DFT results

[HSE06-D3//r2SCAN+rVV10] CH4/Si(111):Cl, with each top-layer Si bonded to a single Cl, molecularly adsorbed at 0.87 per nm² (remark: not checked against measurements): binding energy to the surface (negative if bound) = -0.11 eV
[r2SCAN with semicore states] a-InZnO (In:Zn = 1:5), O atom (bonded to 2 In and 2 Zn at 2.06 to 2.11 Å), pristine structure from quench run 1 (remark: such values missed their lab check; a learned potential made the glass): ¹⁷O C_Q = -2.31 MHz
[rev-vdW-DF2] surface-bound CH2CHCH2 on the (211) facet of iridium, 1.09 nm² surface supercell (remark: a forced packing, past saturation): work function for an areal density of 6.4 adsorbates per nm² = 4.30 eV, Bader net charge per adsorbed species (mean) at 6.4/nm² = -0.21 e, work function for an areal density of 7.3 adsorbates per nm² = 4.35 eV, Bader net charge per adsorbed species (mean) at 7.3/nm² = -0.14 e
[HSE] Si dangling bond (backed by two Si and one O) with Al in place of the Si near the interface of HfO2/SiO2 on Si(001), 0.6 Å inside the Si from interface 1, where its top (001) surface meets SiO2 (remark: one site in one model; shallow levels aren't counted): stable charge q for EV ≤ EF ≤ EC of Si = 0.00 e
[r2SCAN-D4//PBE0-D3(BJ)] gas-phase reaction WF4 → WF3 + F: DH_298 (bond dissociation enthalpy) = 524.8 kJ/mol
[B2GP-PLYP-D3(BJ)//ωB97X-D3(BJ)] gaseous Co(allyl)(CO), name: (allyl)(carbonyl)cobalt (remark: the singlet is spin-contaminated, so the true gap is probably about twice this): S–T gap E_singlet − E_triplet (without ZPVE) = 0.50 eV
[GGA-PBEsol] Pt in #225, atomic hydrogen adsorbed on the (111) surface, unreconstructed, with the B step (close-packed, with a triangular microfacet), on the vicinal (332) surface with terraces 12.8 Å wide, one H per 8.3 Å of step, with H at the step, in an hcp hollow, bonded to 1 Pt of the terrace and 2 Pt of the step's foot: height h above the ideal (unrelaxed) step edge = -1.12 Å, signed horizontal distance from the ideal, unrelaxed step edge (downhill positive) = 1.92 Å, shortest hydrogen-platinum distance = 1.75 Å
[RPBE//rev-vdW-DF2] the reaction Al(CH2CHCH2)(N(CH3)2)* → Al(N(CH3)2)* + CH2CHCH2* on Al/Rh-terminated RhAl(110) (remark: this method puts whole depositions too far uphill): reaction energy with each species adsorbed separately = -0.45 eV
[r2SCAN with semicore states] amorphous In-Ga-Zn oxide (In:Ga:Zn = 1:3:6), Ga atom (bonded to 4 O at 1.81 to 1.93 Å), defect-free, quenched sample 3 (remark: such values missed their lab check; a learned potential made the glass): C_Q(⁷¹Ga) = 24.8 MHz
[r2SCAN with a full core hole] amorphous In-Ga-Zn-O (In:Ga:Zn = 4:1:1), O atom (of a hydroxyl; neighbours In at 2.07 Å (which has 5 O), In at 2.16 Å (6 O); H at 0.999 Å; 1.0 Å from the defect) at interstitial H (charge +1; as a hydroxyl; nearest metals In at 2.7 Å, In at 2.8 Å, In at 2.9 Å, In at 3.0 Å and In at 3.1 Å), broadened by 1 eV, energy scale aligned to the experimental peak of ZnO (remark: not checked against measurements; a learned potential made the glass; includes a lasting rearrangement of the glass): X-ray absorption cross-section σ at O K-edge peak 1 of 2 = 0.84 Mb, σ_abs at O K-edge peak 2 of 2 = 1.19 Mb
[HSE06-D3//r2SCAN+rVV10] GaMe3 adsorbed on amorphous SiO2 with 4.1 OH per nm², molecularly adsorbed at 0.69 per nm² (remark: the same calculation in r2SCAN+rVV10 missed its lab check; one small patch, and a learned potential made the glass; the surface is metastable, as it has a lower form): binding energy to the surface (negative if bound) = -0.73 eV
[r²SCAN] a-In-Zn-O (In:Zn = 1:2) containing an H_i defect, sample-averaged (remark: a learned potential made the glass; not checked against measurements; the RPA puts such levels lower in energy; some of its traps are shallow in r2SCAN, and may ionise in a larger cell): defect level +1/-1 below EC (positive = below the CBM), with each charge state at its minimum-energy site = -0.98 eV
[r2SCAN+rVV10] cluster of 6 Ir atoms on the bare TaC(100) surface, minimum-energy configuration found, non-reacted with the surface (remark: this method missed its lab check): Eb/n relative to isolated adatoms (positive = attractive) = 0.84 eV, energy per atom relative to the bulk metal = 1.06 eV, E_bind per atom, free-atom reference (positive = stable) = 6.52 eV, energy cost of dividing into two surface-bound clusters with 4 and 2 atoms = 0.81 eV, energy cost of dividing into two surface-bound clusters with 3 and 3 atoms = 0.64 eV
[HSE06 at r2SCAN's lattice] w-AlN, (H_i + Sc_Al) complex, defect charge -1, Cs point symmetry: interatomic distance d_H–Al from the defect H, averaged over 2 adjacent Al atoms = 1.786 Å
[r²SCAN] β-Si3N4, (O_i + H_i) complex, total spin moment of 1 μB in the -2 charge state and 0 μB in the -3 charge state, with a metastable structure in the -3 charge state (remark: one charge is never the lowest (negative U); the pair isn't bound at some charges; one charge would lose its carrier to a band; this method missed its lab check): (2−/3−) level relative to the valence band maximum = 5.08 eV, (2−/3−) level's depth below the conduction band minimum = -0.09 eV
[PBEsol on r2SCAN+rVV10 geometries] wurtzite ZnO(0001) capacitor with short-circuited Au(111) electrodes, single-domain film of 8 cation layers, abrupt interfaces, fcc-Au coherently strained to the film (remark: not checked against measurements; an electrode reconstructed; carriers spilled into the film in r2SCAN+rVV10, so barriers and fields reflect a pinned band edge, not the interface): out-of-plane internal field E_int in the film (positive if parallel to the polarization) = -2.5 MV/cm
[r²SCAN] a-InGaZnO4 cooled at a rate of 3 × 10¹² K/s, O atom (bonded to 2 Ga and 1 Zn; 3.23 Å from the defect) at an O vacancy (charge +2; the missing O was bonded to 1 In, 1 Ga and 2 Zn; nearest metals Zn at 2.2 Å, In at 2.5 Å, Ga at 2.7 Å, Zn at 3.0 Å and In at 3.5 Å) (remark: not checked against measurements; a learned potential made the glass; includes a lasting rearrangement of the glass; without the cell's charged background, about 0.2 eV higher per unit of positive charge; with the core hole its sign may differ): initial-state O 1s core-level binding energy shift relative to the O average in the defect-free film = 0.35 eV, initial-state O 1s core-level binding energy shift relative to the same atom in the defect-free structure = 0.50 eV
[RPBE on r2SCAN geometries] adsorbate-free W(100), one impact of a neutral 25 eV He atom, incident along the normal, on a line that passes 1.19 Å from W at the top and 1.11 Å from W 1.5 Å below the top, slab at 0 K, at the moment of the greatest force on the projectile (remark: not checked against measurements; one trajectory, not a mean): potential energy with respect to the substrate at rest and the projectile at infinite separation = 20.58 eV
[r2SCAN+rVV10] Ru(0001) (clean surface), tetrakis(tert-butoxo)hafnium adsorbed on a full inhibitor layer of 3-hexyne (bound by hexyne → C6H9* + ½ H2; 3.2 per nm²), 1.57 nm² surface unit cell (remark: not checked against measurements): molecular adsorption energy (negative if bound) = -1.02 eV
[ωB97M(2)//PBE0-D3(BJ)] gas-phase reaction BiH2(NCO) → BiH2 + NCO (remark: not checked against measurements): DH_298 (bond dissociation enthalpy) = 284.3 kJ/mol
[r2SCAN on r2SCAN+rVV10 geometries] anatase TiO2(001) hydroxylated to 4.7 terminal OH groups/nm², surface O atom (bonded to H and 2 Ti, and to Mo of the adsorbate; 1.3 Å below the adsorbate-free surface's top heavy atom) beside the adsorbed product of the step O-H* + MoO2Cl2 → O-MoO2Cl* + HCl, adsorption density 0.78 nm⁻² (remark: the real surface's full reconstruction is left out; the product may have lower forms): net Bader charge of the oxygen atom in the ground state = -1.31 e, net Bader charge of the core-ionized oxygen atom, core-hole charge included = -0.90 e
[optB88-vdW//rev-vdW-DF2] Cu(111) with adsorbed CH3CO (remark: the same calculation in rev-vdW-DF2 missed its lab check): formation energy relative to CH4(g), H2O(g) and H2(g) = 2.52 eV
[transition-state theory on CCSD(T)//ωB97M-V] gas-phase reaction AlCl3 + H2O → AlCl2(OH) + HCl (remark: not checked against measurements; the saddle lies below the separated products; the reactants first form a complex; the barrier from the reactants' complex may be much higher): log10(k′/s⁻¹), with k′ the pseudo-first-order rate constant at 100 Pa co-reactant and 200 °C = 4.7, log10(k′/s⁻¹), with k′ the pseudo-first-order rate constant at 100 Pa co-reactant and 300 °C = 4.5, log10(k′/s⁻¹), with k′ the pseudo-first-order rate constant at 100 Pa co-reactant and 400 °C = 4.3
[r²SCAN] amorphous In-Zn oxide (In:Zn = 1:3), O atom (bonded to 2 In and 1 Zn; to 2 In and 2 Zn without the defect; 1.49 Å from the defect) at interstitial H (charge -1; as a hydroxyl; nearest metals Zn at 2.2 Å, Zn at 2.3 Å, Zn at 2.4 Å, Zn at 2.6 Å and In at 2.8 Å) (remark: not checked against measurements; a learned potential made the glass; it may ionize in a larger cell; metals trap two of the electrons, and in HSE06 such forms are almost never as stable as charge +1; without the cell's charged background, about 0.2 eV higher per unit of positive charge; with the core hole its sign may differ): initial-state O 1s core-level binding energy shift relative to the O average in the defect-free film = -0.13 eV, initial-state O 1s core-level binding energy shift relative to the same atom in the defect-free structure = -0.18 eV